Computed values

| Crystal | Symmetry | Case | Method | Remark | Result |
|---|---|---|---|---|---|
| alpha-quartz SiO2 | P3221 | As on Si's site next to Hf on Si's site, charge 0, spin 1/2, about C1 symmetry | HSE06 | this charge is never the stable one | net spin on all the As atoms 0.43 electrons; net spin on all the Hf atoms 0.00 electrons; net spin on all the O atoms 0.55 electrons; net spin on all the Si atoms 0.02 electrons |
| cubic diamond (C) | - | substitutional Be adjacent to substitutional As, charge 0, spin 1/2, about C3v symmetry | r²SCAN on HSE06 geometries | - | net spin on all the As atoms 0.22 electrons; net spin on all the Be atoms 0.12 electrons; net spin on all the C atoms 0.67 electrons |